First-principles data

cubic Ti2Ni in Fd-3m, No. 227, under 4.5 GPa by DFT (PBE) (remark: doubtful: the average over energy may be far from the value at the Fermi level itself, and can even change the other way) => density of states within about 0.4 eV of the Fermi level 1.434 states/eV per atom
monoclinic Ti4S7Te in Pm, No. 6, (001) in-plane biaxial strain of +2% by PBE+D3(BJ) (remark: doubtful) => density of states within about 0.4 eV of the Fermi level 0.484 states/eV per atom
orthorhombic Zr4SiC in Imma, No. 74, (001) in-plane biaxial strain of +1.6% by DFT (PBEsol) => density of states within about 0.4 eV of the Fermi level 0.643 states/eV per atom, energy relative to the unstrained cell 3.501 meV/atom, mean in-plane stress, positive in tension 1.829 GPa
Sn2WMoSe8 in Imm2, +2.4% uniaxial strain along [001] by SCAN => density of states within about 0.4 eV of the Fermi level 0.192 states/eV per atom
TaAl5 in R-3c, +1.5% uniaxial strain along [0001] by DFT-LDA => density of states within about 0.4 eV of the Fermi level 0.289 states/eV per atom, uniaxial stress, positive in tension 3.541 GPa
PdNiSi2 in Pmm2 by DFT (PBEsol) => density of states within about 0.4 eV of the Fermi level 0.280 states/eV per atom
tetragonal Be12Cr in I4/mmm, No. 139, in the unit cell of Be12Ta by DFT (PBE) => density of states within about 0.4 eV of the Fermi level 0.199 states/eV per atom, spin polarisation near the Fermi level -9.20 %, largest spin moment on one atom 2.078 μB
Sn2Si4C3Ge3 in P3m1 by DFT (PBE) => density of states within about 0.4 eV of the Fermi level 0.175 states/eV per atom